1. monoclinic SrAuO2 in C2/m: PBE0, of the electrons alone, at long wavelengths birefringence δ 0.369, refractive index 2.229